DFT results

Crystal; Symmetry; Case; Method; Formation energy of a vacancy of the most electronegative species [eV]; Change in total supercell magnetisation on introducing a vacancy [Bohr magnetons]
Sc3CuZn2N; Fd-3m; neutral N vacancy; DFT (r2SCAN); 4.17; 0.00
Co3 Ni1 Si4; No. 146; neutral silicon monovacancy; DFT (r2SCAN); 0.75; 0.00
V7(BO3)8; R-3; neutral O vacancy; r2SCAN+U; 4.08; 2
pyrochlore indium germanate; -; neutral oxygen monovacancy; DFT (r2SCAN); 4.58; 0.00
B1 C1 Ta2; No. 63; neutral carbon monovacancy; DFT (r2SCAN); 1.03; 0.00
Nb2 O4 Sr1; No. 57; neutral oxygen monovacancy; hybrid DFT (HSE06); 5.73; 0.00
RbScTe2; R-3m; neutral Te vacancy; r2SCAN+rVV10; 3.93; 1.48
Mo5 N9 Ta1; No. 8; neutral nitrogen monovacancy; DFT (r2SCAN); 1.33; 0.00